According to MS-PBEl, Fe2Zn3 (space group P-3m1) (remark: doubtful: it includes the strain energy of another functional's geometry) has a heat of formation of 0.18 eV atom⁻¹.

At the PET-OMAD-S (machine-learned potential) level, HfTaGaC (space group P-3m1) shows a heat of formation of -0.69 eV atom⁻¹.

According to hybrid DFT (HSE06), the Ag-Cu-Al compound AgCuAl2 (space group I-4m2) has a heat of formation of -0.03 eV atom⁻¹.

According to DFT (PBEsol), TiSi5C6 (space group P3m1) has a heat of formation of -0.20 eV atom⁻¹.

According to r²SCAN+D3(BJ)-ATM, BaRu2BP (space group I4mm) has a heat of formation of -0.73 eV atom⁻¹.

According to DFT (PBEsol), kesterite-type Cu2MnGeS4 has a heat of formation of -0.42 eV atom⁻¹.

According to PET-OMat-S (machine-learned potential), SrLa (space group P-6m2) has a heat of formation of 0.15 eV atom⁻¹.

At the DFT (PBEsol) level, ordered Ge0.25Si0.75 (space group I-42d) shows a heat of formation of 0.01 eV atom⁻¹.

At the DFT (r2SCAN) level, indium aluminum phosphide (InAl6P7) (space group R3m) shows a heat of formation of -0.68 eV atom⁻¹.

At the DFT (r2SCAN) level, alpha-TiCr2 shows a heat of formation of 0.08 eV atom⁻¹.

At the rev-vdW-DF2 level, r-BS shows a heat of formation of -0.52 eV atom⁻¹.

According to rev-vdW-DF2, BaCuGe3 (space group I4mm) has a heat of formation of -0.37 eV atom⁻¹.